DFT results

Within MACE-MPA-0 (machine-learned potential), SrMg4S2O3 (Cm) (remark: doubtful: the cell and its end members may not have kept one structure) is found to have a ΔE_mix vs. C2/m SrMg₄S₅ and C2/m SrMg₄O₅ of 90.71 meV/atom.